formula	space group	system	functional	remark	result
hcp Sn	P63/mmc	(0001) surface, 5.3 Å film	MS0	-	density of states within about 0.2 eV of the Fermi level 0.388 states/eV per atom
rhombohedral CeOPZn	R-3m	neutral V(P) defect, supercell size: 32 atoms, reference: pure elements	PBEsol	-	formation energy 2.6 eV
tetragonal Co3FeIr4	I4/mmm	neutral Fe(Ir) defect, 32 atoms per supercell	r²SCAN	doubtful	net spin moment of the cell 49.26 μB
HgZn4S3Se2	Imm2	-	PET-MAD-S 1.6+D3(BJ) (machine-learned potential)	-	formation energy -0.8 eV/atom